DFT results

Task: estimate the r²SCAN result for orthorhombic AlLu<sub>2</sub>TaO<sub>7</sub> (space group #63).
Answer: average electron effective mass 0.39 mₑ